Q: What does DD-PBE0 on HSE06 geometries give for As on Ge's site next to a vacancy of Ge in diamond-cubic Ge in Fd-3m (at the measured lattice, charge -2, spin 1/2, about Cs symmetry, nucleus: Ge with 4 Ge at 2.45 to 2.49 Å, 4.32 Å from the atom with the most spin, mean of 2 alike) (remark: probably depends on the cell's size; sensitive to the k-mesh)?
A: The Voronoi atomic spin population ρ is 0.033 electrons.

Task: estimate the DD-PBE0 on HSE06 geometries result for F on O's site next to P on Si's site in HfSiO4 in I41/amd (charge -1, spin 1/2, about C1 symmetry, nucleus: Hf with 8 O at 2.04 to 2.29 Å, 3.46 Å from the atom with the most spin) (remark: this charge is never the stable one).
Answer: Voronoi atomic spin population ρ 0.004 electrons

Task: estimate the DD-PBE0 on HSE06 geometries result for F replacing C paired with vanadium replacing Si in 4H-silicon carbide in P6₃mc (4H polytype, charge 0, spin 1, on the hexagonal site of Si and the quasi-cubic site of C, about Cs symmetry, nucleus: Si with 4 C at 1.85 to 1.91 Å, 3.09 Å from the atom with the most spin, mean of 2 alike).
Answer: Voronoi atomic spin population ρ 0.014 electrons

Q: What does r2SCAN on HSE06 geometries give for Co on Hf's site in HfZrO4 in Pc (polar orthorhombic phase, Hf and Zr in alternate (001) planes, charge -1, spin 2, about C1 symmetry, nucleus: Zr with 7 O at 2.00 to 2.29 Å, 3.54 Å from the atom with the most spin)?
A: The Voronoi atomic spin population ρ is 0.007 electrons.